Q: What does GGA-PBEsol give for the band of the antisymmetric B-Cl stretch of Cl bonded to B (one mode per cell) at the reacting site after the step Si-H* + BCl3 → Si-BCl2* + HCl on Si(100)-(2×1)-H phase with all dimers doubly occupied as H–Si–Si–H (lateral cell size 1.2 nm²) (remark: the product may have lower forms)?
A: The mean length of the stretching bonds is 1.748 Å.

Task: estimate the GGA-PBEsol result for the band of the Si-O stretch of OH bonded to Hf and Si (mixed with the motion of the slab's own bonds; one mode per cell) at the reacting site before the step O-HfCl3* + H2S → O-HfCl2(SH)* + HCl (earlier: HfCl4 binds at O-H and loses Cl as HCl) on α-cristobalite SiO2(101) with a single-silanol density of 4.9 nm⁻² (lateral cell size 1.6 nm²).
Answer: mean length of the stretching bonds 1.685 Å